Simulation summary

Compound	Case	Functional	Remark	Result
transition state of the gas-phase reaction Al(CH3CH(CH3)O)(CH3)2 + Si(OH)(OSiH3)3 → Al(OSi(OSiH3)3)(CH3CH(CH3)O)(CH3) + CH4	singlet path; second reactant: a molecular model of a lone silanol; surface modeled: silica	ωB97X-D3(BJ)	-	magnitude of the imaginary wavenumber 1203 cm^-1; length of the extra aluminum-hydrogen bond connecting the two reaction partners 1.80 angstrom; MBO(Al–H) for the additional bond between reactants 1 and 2 0.15; Hirshfeld charge of the first reactant fragment 0.05 e
first-order saddle point on the gas-phase protolysis pathway from TaF5 + HCOOH to Ta(HCOO)F4 + HF	on the singlet potential energy surface	ωB97X-D3(BJ)	-	magnitude of the imaginary wavenumber 171 cm^-1; Hirshfeld charge of the first reactant fragment -0.01 e
the transition state of the gas-phase reaction CoCp(CO) + Si(CH3)(OSiH3)3 → Co(Si(OSiH3)3)(CH3)Cp(CO)	singlet path; second reactant: a molecular model of a methyl; surface modeled: a low-k organosilicate	ωB97X-D3(BJ)	another of the model's groups binds in the highest saddle, which may lie too low	magnitude of the imaginary wavenumber 163 cm^-1; length of the extra cobalt-hydrogen bond connecting the two reaction partners 1.86 angstrom; MBO(Co–H) for the additional bond between reactants 1 and 2 0.15; Hirshfeld charge of the first reactant fragment 0.09 e
the transition state of the gas-phase reaction RuCp2 + SiF(OSiH3)3 → RuCpF + Si(OSiH3)3(cyclo[CHCHCHCHCH])	singlet path, step 2 of 2; second reactant: a molecular model of a fluoride; surface modeled: silica	ωB97X-D3(BJ)	-	magnitude of the imaginary wavenumber 59 cm^-1; Hirshfeld charge of the first reactant fragment 0.42 e
transition state of the gas-phase reaction Ru(cyclo[CHCHCHCHN])(EtCp) + Si(NH2)4 → Ru(EtCp)(NH2) + Si(NH2)3(cyclo[NCHCHCHCH])	singlet path, step 2 of 2; second reactant: a molecular model of an amino group; surface modeled: silicon nitride	ωB97X-D3(BJ)	-	magnitude of the imaginary wavenumber 76 cm^-1; Hirshfeld charge of the first reactant fragment -0.04 e
transition state for the gas-phase ligand-exchange reaction MoO2Cl2 + Al(CH3)3 → MoO2(CH3)Cl + Al(CH3)2Cl	on the singlet potential energy surface	ωB97X-D3(BJ)	-	magnitude of the imaginary wavenumber 92 cm^-1; length of the extra oxygen-aluminum bond connecting the two reaction partners 2.04 angstrom; MBO(O–Al) for the additional bond between reactants 1 and 2 0.33; Hirshfeld charge of the first reactant fragment 0.20 e
the transition state of the gas-phase protolysis Rh(CH2CHCH2)(CO)2 + HI → RhI(CO)2 + CH3CHCH2	singlet path, step 1 of 2	ωB97X-D3(BJ)	-	magnitude of the imaginary wavenumber 168 cm^-1; length of the extra rhodium-hydrogen bond connecting the two reaction partners 1.67 angstrom; MBO(Rh–H) for the additional bond between reactants 1 and 2 0.45; Hirshfeld charge of the first reactant fragment 0.15 e
transition state of the gas-phase protolysis Ru(CH3)Cp(CO)2 + HI → RuCpI(CO)2 + CH4	on the singlet potential energy surface	ωB97X-D3(BJ)	-	magnitude of the imaginary wavenumber 1241 cm^-1; length of the extra ruthenium-hydrogen bond connecting the two reaction partners 1.99 angstrom; MBO(Ru–H) for the additional bond between reactants 1 and 2 0.17; Hirshfeld charge of the first reactant fragment 0.38 e